Calculated properties

GeSi₄Br₂ in P3̄m1
functional: r²SCAN+D4
net moment: 0.00 μB per atom

TeSe₂ in C2
functional: r²SCAN+rVV10
net moment: 0.00 μB per atom

KNdCuWO₆ in P2₁/m
functional: HSE06
remark: 4f moments left out
net moment: 0.00 μB per atom

Mg4Te3Se in R32
functional: r²SCAN+rVV10
net moment: 0.00 μB per atom

NdRu₂Ge₂ in I4/mmm
functional: r²SCAN
remark: 4f moments left out
net moment: 0.00 μB per atom

Sc₄Hf₈Ta₄C₁₅ in R3̄m
functional: r²SCAN
net moment: 0.00 μB per atom

brannerite-type zinc metavanadate in C2/m
functional: r²SCAN+U
net moment: 0.00 μB per atom

LiMgMnIn₁₃GaAs₁₆ in P1
functional: r²SCAN+rVV10
remark: the magnetic order is undecided
net moment: 0.12 μB per atom

SrNdGaO₄ in P2₁/c
functional: r²SCAN
remark: 4f moments left out
net moment: 0.00 μB per atom

La₅InSe₄ in I4/m
functional: r²SCAN+rVV10
net moment: 0.00 μB per atom

CoS in F-43m
functional: GGA-PBEsol
net moment: 0.00 μB per atom

Li2HfN2 in R-3m
functional: r²SCAN
net moment: 0.00 μB per atom